Computed values

According to r2SCAN+rVV10, a Zr(0001)/Li2CeN2(0001) stack (remark: this method failed a lab check: work of separation) has a work of separation W_sep of 1.35 J m⁻².

According to r2SCAN+rVV10, an InAs(110)/RbCaF3(110) stack has a work of separation W_sep of 0.78 J m⁻², a shortest nearest-neighbour distance across the interface of 2.19 Å and an interface dipole of 1.04 eV.

At the r2SCAN+rVV10 level, Pm-3m TmAu(100) on Fm-3m HfN(100) shows a work of separation W_sep of 2.18 J m⁻², a shortest nearest-neighbour distance across the interface of 2.52 Å and a contact potential of 1.30 eV.

At the r2SCAN+rVV10 level, a TlBr(110)/InGaO3(11-20) stack shows a work of separation W_sep of 0.74 J m⁻², a shortest nearest-neighbour distance across the interface of 2.54 Å and an interface dipole of -0.05 eV.

According to r2SCAN+rVV10, a WS2(0001)/t-ZrO2(101) stack has a work of separation W_sep of 0.35 J m⁻², a shortest nearest-neighbour distance across the interface of 2.93 Å and an interface dipole of 0.01 eV.

At the r2SCAN+rVV10 level, a HfS3(001)/Mg3BN3(10-10) stack shows a work of separation W_sep of 0.43 J m⁻², a shortest nearest-neighbour distance across the interface of 2.62 Å and an interface dipole of 0.74 eV.

According to r2SCAN+rVV10, a RuAl(110)/wurtzite-structured BeO(11−20) stack (remark: this method failed a lab check: a work of adhesion's change between two substrates) has a work of separation W_sep of 0.98 J m⁻², an adhesion energy Wad (capped at twice the metal's surface energy) of 0.98 J m⁻² and a contact angle θ of 130 degrees.

At the r2SCAN+rVV10 level, a La(111)/rhombohedral trifluoride-structured AlF3(11−20) stack (remark: this method failed its lab check) shows a work of separation W_sep of 0.89 J m⁻², an adhesion energy Wad (capped at twice the metal's surface energy) of 0.89 J m⁻² and a contact angle θ of 88 degrees.

At the r2SCAN+rVV10 level, a tetragonal GeO2(100)/PbSb2O6(10-11) stack shows a work of separation W_sep of 0.66 J m⁻², a shortest nearest-neighbour distance across the interface of 1.87 Å and an interface dipole of 0.39 eV.

At the r2SCAN+rVV10 level, a BiF3(100)/SrGeO3(10-1) stack shows a work of separation W_sep of 1.08 J m⁻², a shortest nearest-neighbour distance across the interface of 2.02 Å and an interface dipole of -0.33 eV.

At the r2SCAN+rVV10 level, Im-3m Cr(100) on Fm-3m Al(100) shows a work of separation W_sep of 3.35 J m⁻², a shortest nearest-neighbour distance across the interface of 2.51 Å and a contact potential of -0.53 eV.

According to r2SCAN+rVV10, Ni(001) on Y2O3(110) (bixbyite structure) (remark: this method failed a lab check: a work of adhesion's change between two substrates) has a work of separation W_sep of 1.66 J m⁻², an adhesion energy Wad (capped at twice the metal's surface energy) of 1.66 J m⁻² and a contact angle θ of 115 degrees.